Computed values

Q: What does HSE06 hybrid DFT give for the Ta_Zr defect (site 1 of 4) in HfZr4MoN6 (P3m1) (on 1 of 16 sublattice sites)?
A: The D(E) averaged from about 0.4 eV below to about 0.4 eV above EF is 0.243 states/eV per atom.

Task: estimate the r2SCAN+SOC result for a neutral Zr-on-Pt antisite (next to 4 Pt, 7 Zn and 1 Zr) in ZrPt6Zn5 (C2/m) (36-atom cell).
Answer: D(E) averaged from about 0.4 eV below to about 0.4 eV above EF 0.301 states/eV per atom

Q: What does r2SCAN meta-GGA give for Mn substituting for Ru in Ta2W2Ru (I4/mmm) (1 in 5) (remark: doubtful: a missing or small moment may come from starting with too little spin, or none)?
A: The D(E) averaged from about 0.4 eV below to about 0.4 eV above EF is 0.567 states/eV per atom.

Q: What does HSE06+D3(BJ) give for Zr3TaS8 (R-3m)?
A: The D(E) averaged from about 0.4 eV below to about 0.4 eV above EF is 0.264 states/eV per atom.

Q: What does r2SCAN+rVV10 give for the P_Bi defect (site 2 of 2) in Ba8Bi5Te (I-4) (on 1 of 10 sublattice sites)?
A: The D(E) averaged from about 0.4 eV below to about 0.4 eV above EF is 0.684 states/eV per atom.

Task: estimate the rev-vdW-DF2 result for a neutral Ti vacancy in Ti2Cl3Br3 (P-62m) (24-atom cell).
Answer: D(E) averaged from about 0.4 eV below to about 0.4 eV above EF 0.159 states/eV per atom

Q: What does mBEEF give for TiAg2F8 (P-3m1)?
A: The D(E) averaged from about 0.4 eV below to about 0.4 eV above EF is 0.132 states/eV per atom.

Task: estimate the r2SCAN meta-GGA result for MgHf5Ir6 (Immm).
Answer: D(E) averaged from about 0.4 eV below to about 0.4 eV above EF 0.523 states/eV per atom

Task: estimate the GGA-PBEsol result for the Zn_Ga defect in SrGaSi (P-6m2) (on 1 of 8 sublattice sites).
Answer: D(E) averaged from about 0.4 eV below to about 0.4 eV above EF 0.353 states/eV per atom

Task: estimate the LDA (VWN) result for MnPd5As (P4/mmm).
Answer: D(E) averaged from about 0.4 eV below to about 0.4 eV above EF 0.356 states/eV per atom, spin polarization P close to the Fermi level 35.31 % and highest spin moment of any atom 3.916 μB

Q: What does r2SCAN meta-GGA give for the Sb_Nb defect in CuAu-type NbIr (on 1 of 16 sublattice sites)?
A: The D(E) averaged from about 0.4 eV below to about 0.4 eV above EF is 0.734 states/eV per atom.

Q: What does BEEF-vdW give for TiTa5Al2C4 (P-3m1)?
A: The D(E) averaged from about 0.4 eV below to about 0.4 eV above EF is 0.248 states/eV per atom.

Q: What does optB88-vdW give for the Br_Te defect (site 3 of 4) in W3MoSe4Te4 (Pm) (12.5% Br substitution)?
A: The D(E) averaged from about 0.4 eV below to about 0.4 eV above EF is 0.294 states/eV per atom.

Task: estimate the r2SCAN meta-GGA result for the Zn_In defect in Ba3InO (R-3m) (on 1 of 7 sublattice sites) (remark: doubtful: the average over energy may be far from the value at the Fermi level itself, and can even change the other way).
Answer: D(E) averaged from about 0.4 eV below to about 0.4 eV above EF 0.744 states/eV per atom

Q: What does r2SCAN meta-GGA give for the Al_Zn defect (next to 3 Au, 4 Pt and 5 Zn) in Pt2AuZn6 (C2/m) (on 1 of 24 sublattice sites)?
A: The D(E) averaged from about 0.4 eV below to about 0.4 eV above EF is 0.254 states/eV per atom.

Task: estimate the HSE06 hybrid DFT result for the Nb_i^0 defect in NbMnAu2 (P4/mmm) (supercell size: 32 atoms).
Answer: D(E) averaged from about 0.4 eV below to about 0.4 eV above EF 0.480 states/eV per atom, spin polarization P close to the Fermi level -4.89 %, net spin magnetic moment per cell 0.740 μB and highest spin moment of any atom 4.394 μB

Task: estimate the GGA-PBEsol result for Nb2Cr6Sn (Immm).
Answer: D(E) averaged from about 0.4 eV below to about 0.4 eV above EF 0.808 states/eV per atom and mixing enthalpy with respect to I4/mmm Nb8Sn and I4/mmm Cr8Sn 20.56 meV/atom

Q: What does r2SCAN meta-GGA give for Sn substituting for Pt (site 3 of 4) in NbPt3 (P21/m) (1 in 24)?
A: The D(E) averaged from about 0.4 eV below to about 0.4 eV above EF is 0.497 states/eV per atom.

Task: estimate the r2SCAN meta-GGA result for the Ga_Mg^0 defect in MgPd2Ga (P4/mmm) (supercell size: 32 atoms).
Answer: D(E) averaged from about 0.4 eV below to about 0.4 eV above EF 0.385 states/eV per atom

Task: estimate the GGA-PBEsol result for the Pt_Rh defect (14-fold site) in Mg5Rh4Bi (P4/mmm) (on 1 of 16 sublattice sites).
Answer: D(E) averaged from about 0.4 eV below to about 0.4 eV above EF 0.511 states/eV per atom

Task: estimate the r2SCAN meta-GGA result for the Li_Cu defect in Cu3Ge (copper germanide) (P63/mmc) (on 1 of 18 sublattice sites).
Answer: D(E) averaged from about 0.4 eV below to about 0.4 eV above EF 0.261 states/eV per atom

Task: estimate the r2SCAN meta-GGA result for La2AuGa7 (P-4m2).
Answer: D(E) averaged from about 0.4 eV below to about 0.4 eV above EF 0.269 states/eV per atom

Q: What does r2SCAN+rVV10 give for the Zr_Ca defect in CaNi3Si2 (P6/mmm) (on 1 of 6 sublattice sites)?
A: The D(E) averaged from about 0.4 eV below to about 0.4 eV above EF is 0.549 states/eV per atom.

Q: What does mBEEF give for the Ti_i^0 defect in Ti5Te8 (C2/m) (supercell size: 26 atoms)?
A: The D(E) averaged from about 0.4 eV below to about 0.4 eV above EF is 0.866 states/eV per atom.

Q: What does DFT-LDA give for AuAg2 (Fddd)?
A: The D(E) averaged from about 0.4 eV below to about 0.4 eV above EF is 0.284 states/eV per atom.

Q: What does GGA-PBEsol give for Li substituting for Cu in Pt2CuAl (P4/mmm) (1 in 8)?
A: The D(E) averaged from about 0.4 eV below to about 0.4 eV above EF is 0.224 states/eV per atom.

Task: estimate the HSE06 hybrid DFT result for FeAl5 (I4/mcm).
Answer: D(E) averaged from about 0.4 eV below to about 0.4 eV above EF 0.432 states/eV per atom

Task: estimate the SOGGA result for the Ge_Ni^0 defect (next to 6 Ga, 1 Ge and 6 Ni) in Ni4Ga3Ge (R3) (supercell size: 32 atoms).
Answer: D(E) averaged from about 0.4 eV below to about 0.4 eV above EF 0.352 states/eV per atom

Q: What does MS-PBEl give for the V_Zn^0 defect in Pd2ZnIn (Fm-3m) (supercell size: 32 atoms)?
A: The D(E) averaged from about 0.4 eV below to about 0.4 eV above EF is 0.387 states/eV per atom.

Task: estimate the HSE06 hybrid DFT result for TiMoAlN (P63mc).
Answer: D(E) averaged from about 0.4 eV below to about 0.4 eV above EF 0.448 states/eV per atom

Task: estimate the r2SCAN+SOC result for the Bi_Ge defect (next to 2 Ge and 2 Sn) in ordered Sn0.5Ge0.5 (Cm) (on 1 of 18 sublattice sites).
Answer: D(E) averaged from about 0.4 eV below to about 0.4 eV above EF 0.133 states/eV per atom

Q: What does DFT-LDA give for Zr2MnIr2CuAl2 (P-4m2)?
A: The D(E) averaged from about 0.4 eV below to about 0.4 eV above EF is 0.524 states/eV per atom.